DFT results

With r²SCAN+rVV10 with HSE06 band edges, we obtain for I41/a BaWO4(101) on P21/c TaON(100) a valence band offset E_v(BaWO₄) − E_v(TaON) of -0.886 eV and a conduction band offset E_c(BaWO₄) − E_c(TaON) of 2.25 eV.